Crystal	System	Theory	Work function [eV]
MnS2	two-dimensional (2D) nanosheet	DFT (LDA)	5.78